According to HSEsol, NaMgZnBeScSe5 in #6 has an atomic volume of 21 A^3/atom.
According to r²SCAN, the Hf-Os-Al compound HfOs2Al2 in #139 has a B0 of 221 GPa.
According to HSE06, LiGaAl2O2N2 in #4 has a heat of formation of -1.9 eV/atom.
According to r2SCAN+rVV10, In5O5(OH)Cl4 in #11 has a calculated lowest direct bandgap of 1.44 eV.